Calculated properties

EV93 run on SrSnS₂ (No. 11), (010)-oriented surface, 8.3 Å slab finished: calculated Eg = 1.51 eV
DFT (LDA) run on VSnO₄ (No. 109), (110)-oriented surface, 4.6 Å slab finished: DOS near EF (about ±0.2 eV) = 0.228 states/eV per atom, largest local spin magnetic moment μ_spin = 0.000 Bohr magnetons
DFT-r2SCAN run on IrCo₄Al₅ (No. 123), (110)-oriented surface, 8.1 Å slab (remark: doubtful) finished: DOS near EF (about ±0.2 eV) = 0.611 states/eV per atom
DFT-r2SCAN run on MnAl₂Ge (No. 63), (001)-oriented surface, 7.9 Å slab (remark: doubtful: it includes the strain energy of another functional's geometry) finished: surface energy σ = 1.61 J/m2
DFT-r2SCAN run on Ca₄LaY₃Ir₄Zn₄ (No. 5) finished: DOS near EF (about ±0.4 eV) = 0.595 states/eV per atom, alloy formation enthalpy from the Amm2 parent compounds CaLaIrZn and CaYIrZn = 0.902 meV/atom
DFT-r2SCAN run on CaGa₂SiN₄ (No. 121), (100)-oriented surface, 9.8 Å slab finished: surface energy σ = 2.31 J/m2
AM05 run on Mg₂Ga (No. 159), gallium-site indium (site 1 of 2), 1/18 substitution finished: DOS near EF (about ±0.4 eV) = 0.339 states/eV per atom
DFT-PBEsol run on Pt₅Cu₇ (No. 12), (010)-oriented surface, 12.1 Å slab finished: DOS near EF (about ±0.2 eV) = 0.674 states/eV per atom